potassium fluorohafnate (K2HfF6) [P-3m1], element: F, temperature: 800, vacancies: 0 | PET-MAD, by classical dynamics (remark: an upper limit) | log10 D*(F) at 800 K (value or upper limit, perfect crystal, universal-potential MD): -8.03 cm²/s | log10 of the F-ion conductivity (or its upper bound) at 800 K in the defect-free crystal from MD with a universal machine-learning potential: -3.08 S/cm
KCdZrF7 [Cmcm], element: F, temperature: 800, vacancies: 0 | PET-MAD, by classical dynamics (remark: an upper limit) | log10 D*(F) at 800 K (value or upper limit, perfect crystal, universal-potential MD): -6.25 cm²/s | log10 of the F-ion conductivity (or its upper bound) at 800 K in the defect-free crystal from MD with a universal machine-learning potential: -1.64 S/cm